According to r²SCAN, tetragonal SnHg2SiP4 in I-4 has a static relative permittivity of 18.1.
According to r2SCAN and r2SCAN+rVV10, tetragonal BeMgTe2 in I-42d (remark: signs depend on the cell's orientation) has an electronic contribution to the electro-optic coefficient r63 of -1.17 pm/V and an electronic contribution to the electro-optic coefficient r41 of -1.18 pm/V.
At the r²SCAN level, monoclinic RuLaCa2O6 in Pc (evaluated at temperature T = 600 K) shows a single-grain lattice thermal conductivity κ_l (a axis, 100 nm grain) of 1.3 W/(m·K), a lattice thermal conductivity along the b axis within a single 100 nm grain of 1.3 W/(m·K) and a lattice thermal conductivity κ_L of an individual 100 nm crystallite along the c axis of 1.3 W/(m·K).
At the r²SCAN level, rhombohedral Al2Zn3SeS5 in R3 shows a square root of the c-axis mean-square displacement (MSD) of Zn at 298 K of 0.109 Å, an rms displacement of Zn perpendicular to c at 298 K of 0.108 Å, a square root of the c-axis mean-square displacement (MSD) of Al at 298 K of 0.093 Å, an rms displacement of Al perpendicular to c at 298 K of 0.097 Å, a square root of the c-axis mean-square displacement (MSD) of Se at 298 K of 0.107 Å and an rms displacement of Se perpendicular to c at 298 K of 0.098 Å.
At the r2SCAN+rVV10 level, tetragonal AlCuTe2 in I-42d shows a square root of the per-axis mean-square displacement (MSD) of Cu at 0 K of 0.052 Å, a square root of the per-axis mean-square displacement (MSD) of Al at 0 K of 0.054 Å and a square root of the per-axis mean-square displacement (MSD) of Te at 0 K of 0.039 Å.
At the r²SCAN level, triclinic Ru2Bi4O11 in P-1 (evaluated at temperature T = 300 K) shows an ω at 50% κ_ph accumulation of 34 cm-1 and an ω at 90% κ_ph accumulation of 236 cm-1.
At the r²SCAN level, orthorhombic MnCa3N3 in Cmcm (evaluated at temperature T = 300 K) shows an a-axis lattice thermal conductivity of 6.3 W/(m·K), a κ_lat (b axis) of 7.4 W/(m·K) and a κ_lat (c axis) of 9.1 W/(m·K).
According to r²SCAN, tetragonal ZnCdSi2P4 in I-4 (remark: signs depend on the cell's orientation) has an ionic part of the EO coefficient r41 of 0.02 pm/V, an ionic part of the EO coefficient r63 of 0.02 pm/V, an ionic part of the EO coefficient r51 of 0.01 pm/V and an ionic part of the EO coefficient r13 of 0.00 pm/V.
At the r²SCAN level, cubic Dy2O3 shows a position of the strongest infrared absorption band of 280 cm-1, an I_IR of the strongest band of 1684 km/mol, a summed IR intensity ΣI_IR of 3890 km/mol and a highest polar LO phonon frequency of 606 cm-1.
According to HSE06 with spin–orbit coupling, electrons in the conduction band of monoclinic SnCdCu2Se3S in Cm has a S at carrier concentration 1e+18 cm⁻³ and T = 300 K of -212 uV/K, a S at carrier concentration 1e+19 cm⁻³ and T = 300 K of -71 uV/K and a S at carrier concentration 1e+20 cm⁻³ and T = 300 K of -23 uV/K.
At the r2SCAN+rVV10 level, monoclinic CrSbSe3 in P2_1/m shows a phonon band center of 148 cm-1, a Debye temperature Θ_D based on the mean phonon frequency ⟨ω⟩ of 284 K, a maximum phonon gap width Δω_max of 6 cm-1, a vibrational zero-point energy of 27.5 meV atom⁻¹ and a c_v at 298 K of 0.289 J g⁻¹ K⁻¹.
At the r2SCAN+rVV10 level, SrCuSbSe3 in P21/m shows a high-frequency edge of the phonon DOS of 204 cm-1, a highest LO phonon frequency at Γ of 203 cm-1, a phonon band center of 113 cm-1, a Debye temperature Θ_D based on the mean phonon frequency ⟨ω⟩ of 216 K, a maximum phonon gap width Δω_max of 0 cm-1 and a vibrational zero-point energy of 21.0 meV atom⁻¹.
At the r²SCAN level, orthorhombic ZrO2 in Pnma (evaluated at temperature T = 300 K) shows a single-grain lattice thermal conductivity κ_l (a axis, 100 nm grain) of 6.8 W/(m·K), a lattice thermal conductivity along the b axis within a single 100 nm grain of 9.2 W/(m·K) and a lattice thermal conductivity κ_L of an individual 100 nm crystallite along the c axis of 7.4 W/(m·K).
According to r2SCAN+U+rVV10, Cs4FeO3 in P-1 (at 300 K) has an ω at 50% κ_ph accumulation of 25 cm-1 and an ω at 90% κ_ph accumulation of 86 cm-1.
At the r²SCAN level, monoclinic Ag2SiSe3 in P2_1/c (remark: without LO-TO splitting) shows a highest-frequency Γ mode without LO–TO splitting of 461 cm-1.
According to r²SCAN, triclinic KZn2HP2O8 in P-1 (remark: without LO-TO splitting) has a highest-frequency Γ mode without LO–TO splitting of 3050 cm-1.